{"formula": "magnesium telluride (MgTe)", "sg": "#166", "case": "+0.5% biaxial strain in the (0001) plane", "xc": "r2SCAN+D3(BJ)", "relative change in the (0001) interplanar spacing [%]": -0.279}
{"formula": "Br4I3Cl", "sg": "#44", "xc": "rVV10", "I–neighbour distance averaged over the 2 closest atoms [angstrom]": 2.770}
{"formula": "Ni2In", "sg": "#227", "case": "on the lattice of Cu2In", "xc": "PBEsol", "lowest zone-center optical phonon frequency (negative if imaginary) [cm-1]": 71.87}
{"formula": "In2Al2P3Sb", "sg": "Pmm2", "xc": "rev-vdW-DF2", "CBM effective mass [m_0]": 0.10}
{"formula": "Zr2Sb", "sg": "#139", "xc": "SCAN", "calculated band gap Eg [eV]": 0.00}
{"formula": "InGaAl2P4", "sg": "Amm2", "case": "-0.5% biaxial strain in the (001) plane", "xc": "PBEsol on HSE06 bands + SOC", "electron mobility averaged over all directions at 300 K [cm²/Vs]": 247.5, "average electron mobility μe parallel to the strain plane at 300 K [cm²/Vs]": 199.4, "mobility of electrons along the normal to the strained plane at T = 300 K [cm²/Vs]": 343.8, "direction-averaged hole drift mobility at 300 K [cm²/Vs]": 233.8, "mean μp within the strained plane at T = 300 K [cm²/Vs]": 260.6, "out-of-plane hole mobility at 300 K (normal to the strain plane) [cm²/Vs]": 180.3}
{"formula": "Ru4AlGa3", "sg": "Im-3m", "xc": "PBEsol", "density of states within about 0.4 eV of the Fermi energy [states/eV per atom]": 0.811, "Hill-averaged shear modulus GH [GPa]": 107.2, "Hill-averaged Young's modulus [GPa]": 278.1, "maximum zone-centre phonon frequency ω_max of the modelled cell [cm-1]": 325.9, "ΔE_mix vs. Pm-3m RuAl and Pm-3m RuGa [meV/atom]": -4.640, "Voigt-Reuss-Hill Poisson ratio ν_VRH": 0.297}
{"formula": "BeCuP", "sg": "F-43m", "xc": "PBEsol", "incompressibility [GPa]": 128}
{"formula": "Al2Si2S3O3", "sg": "#1", "xc": "AM05", "remark": "doubtful", "CBM effective mass [m_0]": 0.56}
{"formula": "ordered Sc0.2In0.6Ga0.2N", "sg": "#160", "xc": "LDA", "direction-averaged hole mass mh (harmonic mean) [m_0]": 0.535}
{"formula": "LaInSiGe", "sg": "#156", "xc": "MACE-MPA-0 (machine-learned potential)", "formation energy from the elements [eV atom⁻¹]": -0.43}
{"formula": "Cs3KLi2P2", "sg": "Pm", "xc": "PET-OMat-S+D3(BJ) (machine-learned potential)", "Hill-averaged shear modulus GH [GPa]": 7.27, "Hill-averaged Young's modulus [GPa]": 18.93, "Voigt-Reuss-Hill Poisson ratio ν_VRH": 0.301, "polycrystalline longitudinal sound velocity [km s⁻¹]": 2.793, "vt (polycrystal) [km s⁻¹]": 1.490, "elastic Debye temperature θD [K]": 155.2}